DFT results

Crystal	Space group	Case	Method	Remark	Common logarithm of the vacancy content per matrix atom that puts half of the F in F–vacancy complexes at 100 °C	Common logarithm of the vacancy content per matrix atom that puts half of the F in F–vacancy complexes at 400 °C	Common logarithm of the vacancy content per matrix atom that puts half of the F in F–vacancy complexes at 800 °C
trigonal Ni2Al3	No. 164	fluorine trapped by the aluminum vacancy, minimum-energy site among the crystallographically distinct Al positions	RPBE on rescaled r2SCAN geometries	not checked against measurements; includes the vacancy's move to another kind of site	-9.6	-5.6	-3.8